Task: estimate the PBEsol result for Ga5N2PAs2 (R3m, rhombohedral).
Answer: a 3.646 Å, length of lattice vector c 45.23 Å, mass density 5.333 g/cm^3, average nearest-neighbor distance ⟨d_NN⟩ 2.151 Å and min. internuclear distance 1.936 Å

Q: What does PBEsol give for a (311)-cut slab of YbAl3 (with a thickness of about 8 Å)?
A: The a is 5.910 Å, the b is 19.60 Å, the average nearest-neighbor distance ⟨d_NN⟩ is 2.801 Å and the separation of the outermost nuclei along the surface normal is 6.742 Å.

Task: estimate the r²SCAN result for the O_{C} defect in SnSi4C (P3m1, trigonal) (substitution level 1/4).
Answer: a 3.788 Å, length of lattice vector c 9.211 Å, average distance from the dopant site to its nearest neighbor 1.707 Å and lattice volume change on a per-atom basis 1.235 %

Q: What does r²SCAN give for Ta3Nb4Mn (P4/mmm)?
A: The a is 3.221 Å, the length of lattice vector c is 13.17 Å, the mass density is 11.78 g/cm^3, the average nearest-neighbor distance ⟨d_NN⟩ is 2.786 Å and the min. internuclear distance is 2.716 Å.

Q: What does r²SCAN give for Zr2PtNi2 (P4/mbm)?
A: The a is 6.930 Å and the length of lattice vector c is 3.275 Å.

Q: What does PBEsol give for the Zn_{Ga} defect (5-fold site) in La2Cu4Ga3Sn (C222, orthorhombic) (substitution level 1/9)?
A: The a is 6.036 Å, the b is 6.059 Å, the length of lattice vector c is 10.14 Å, the average nearest-neighbor distance at the 5-coordinate dopant site is 2.488 Å and the lattice volume change on a per-atom basis is 0.034 %.

Task: estimate the r²SCAN result for La3Au8Al3 (P-1, triclinic).
Answer: a 4.605 Å, b 8.686 Å and length of lattice vector c 8.758 Å

Task: estimate the r²SCAN result for the Zn_{In} defect in TiAuIn2 (P4/mmm, tetragonal) (substitution level 1/16).
Answer: a 4.296 Å, length of lattice vector c 4.098 Å, average nearest-neighbor distance at the 12-coordinate dopant site 2.934 Å and lattice volume change on a per-atom basis -1.159 %

Task: estimate the r²SCAN result for La2Cu2O5 (C2/m, monoclinic).
Answer: a 13.10 Å, b 4.038 Å, length of lattice vector c 5.089 Å, mass density 6.377 g/cm^3, average nearest-neighbor distance ⟨d_NN⟩ 2.023 Å and conventional unit-cell parameter β 110.3 °

Task: estimate the r²SCAN result for Rh2Ga2Ge (P-3m1).
Answer: a 4.137 Å, length of lattice vector c 5.225 Å, mass density 8.961 g/cm^3, average nearest-neighbor distance ⟨d_NN⟩ 2.514 Å and min. internuclear distance 2.513 Å

Q: What does HSE06 give for the Cr_{Mg} defect in MgSiO3 post-perovskite (substitution level 1/12)?
A: The a is 2.680 Å, the b is 9.116 Å, the length of lattice vector c is 6.665 Å, the average nearest-neighbor distance at the 8-coordinate dopant site is 2.222 Å and the lattice volume change on a per-atom basis is 0.659 %.

Task: estimate the PBEsol result for the Fe_{Ni} defect (next to 2 Co, 8 Ni and 2 Pd) in Co7Pd4Ni5 (Pmm2, orthorhombic) (10% Fe-doped).
Answer: a 2.572 Å, b 4.120 Å, length of lattice vector c 17.55 Å, average nearest-neighbor distance at the 12-coordinate dopant site 2.517 Å and lattice volume change on a per-atom basis 0.266 %